* COS₂Y₄ [No. 10]: r2SCAN meta-GGA Y 4d partial density of states at the Fermi level per eV per Y atom 0.53, C 2p partial density of states at the Fermi level per eV per C atom 0.090, O 2p partial density of states at the Fermi level per eV per O atom 0.058, S 3p partial density of states at the Fermi level per eV per S atom 0.067